Crystal & Symmetry & Case & Theory & Remark & Result \\
\hline
BaSrPdAl & R3m & neutral Al_Pd, 28-atom cell & EV93 & - & DOS within ~0.4 eV of EF 0.903 states/eV per atom \\
SmMoO4 & I4_1/amd & - & PBEsol+SOC & - & DOS within ~0.4 eV of EF 1.305 states/eV per atom; highest spin moment of any atom 5.336 μ_B; maximum absolute local orbital moment 2.044 μ_B \\
La5Ga2Sn & I4/mcm & neutral Ga-on-La antisite (6-fold site), 32-atom cell & DFT (LDA) & - & DOS within ~0.4 eV of EF 0.978 states/eV per atom \\
Ta3Mo & Fm-3m & neutral Mo vacancy, 32-atom cell & DFT-r2SCAN & - & DOS within ~0.4 eV of EF 1.053 states/eV per atom \\
Mo9NiSi6 & C2 & neutral Ni_Mo (6-fold site), 32-atom cell & optPBE-vdW & - & DOS within ~0.4 eV of EF 0.591 states/eV per atom \\
VNi4Ga & P-1 & - & DFT-PBEsol & doubtful: it relaxed to a cell whose proportions differ from the given one's by over 8% & DOS within ~0.4 eV of EF 0.860 states/eV per atom; VRH shear modulus G 80.09 GPa; Young's modulus E in the Hill approximation 213.6 GPa; Poisson's ratio (Hill) 0.334; longitudinal sound velocity vl (polycrystalline) 6.031 km s⁻¹; speed of sound (shear waves, polycrystal) 3.014 km s⁻¹ \\
HfW2TiSi4 & Pm & Sb_Si (site 1 of 4), 1 in 16 & DFT-r2SCAN & - & DOS within ~0.4 eV of EF 0.363 states/eV per atom \\
Si11C3 & Cm & - & v2-sregTM & - & DOS within ~0.4 eV of EF 0.137 states/eV per atom \\